Calculated properties

| Formula | Space group | Case | Theory | Volume [Å³/atom] |
|---|---|---|---|---|
| RbTlLi2Cd2Te4 | C222 | - | MACE-MPA-0 (machine-learned potential) | 33 |
| chalcopyrite magnesium germanium arsenide | - | at 0.5 GPa | hybrid DFT (HSE06) | 24 |